First-principles data

CdZn<sub>5</sub>S<sub>5</sub>Se [Cm, monoclinic], P at the S position (PS) (site 1 of 5), 1 out of 15 by r²SCAN -> substitution energy E<sub>sub</sub> 2.56 eV
inverse Heusler Mn<sub>2</sub>FeGa [F-43m, cubic] by PBEsol+DMFT -> highest long-lived on-site d-electron moment in the paramagnetic (PM) phase 2.452 Bohr magnetons, max. instantaneous d moment 2.891 Bohr magnetons
Sc2Zn2O5 [P-3m1] by r²SCAN -> lattice parameter along the a axis 3.148 Å, unit-cell edge length c 12.14 Å
Pt<sub>7</sub>Sn [Fm-3m, cubic], Ir at the Pt position (IrPt) (next to 12 Pt), 1 out of 28 by r²SCAN -> electronic DOS in a window of about ±0.4 eV centered on the Fermi energy 0.943 states/eV per atom